DFT results

Calculations on Si on V's site paired with one V vacancy in VSi2 [P6222] with RPBE + transition-state theory with r2SCAN vibrations (remark: the same calculation in r2SCAN missed its lab check on diffusion in compounds; a lower path may exist; uses lower magnetic states in which it wasn't relaxed) yield a lg D of the defect itself, ⊥ c, 300 °C, D in cm² s⁻¹ of -37.5.